First-principles data

Within ωB97X-D3(BJ), the reactant complex of the gas-phase oxidative addition RuH2(PF3)3 + CH3CH2I → RuH2(C2H5)I(PF3)3 (singlet) is found to have a carbon–iodine distance for the bond that the reaction cleaves of 2.13 Å, a Mayer bond order (MBO) of the C–I bond cleaved during the reaction of 1.00, a d(Ru–C) for the bond formed by the reaction of 3.79 Å, a Ru-C MBO (bond formed on reaction) of 0.00, a d(Ru–I) for the bond formed by the reaction of 2.69 Å and a Ru-I MBO (bond formed on reaction) of 0.61.
the gas-phase oxidative addition Ru(CH3)Cp(CO) + CH3CH2I → Ru(C2H5)(CH3)CpI(CO) was studied in ωB97X-D3(BJ), where its interatomic distance of the former C–I bond in the product equals 3.10 Å, its MBO of the broken C–I bond in the product equals 0.03, its length of the newly formed Ru–C bond in the product equals 2.19 Å, its Mayer bond order (MBO) of the newly formed Ru–C bond in the product equals 0.83, its length of the newly formed Ru–I bond in the product equals 2.67 Å and its Mayer bond order (MBO) of the newly formed Ru–I bond in the product equals 0.89.
Within ωB97X-V, the reactant-side complex (gas-phase oxidative addition, Ni(PF3)3 + CH3CH2I → Ni(C2H5)I(PF3)3) (S = 0) is found to have a carbon–iodine distance for the bond that the reaction cleaves of 2.14 Å, a Mayer bond order (MBO) of the C–I bond cleaved during the reaction of 1.00, a d(Ni–C) for the bond formed by the reaction of 3.73 Å, a Ni-C MBO (bond formed on reaction) of 0.00, a d(Ni–I) for the bond formed by the reaction of 2.58 Å and a Ni-I MBO (bond formed on reaction) of 0.50.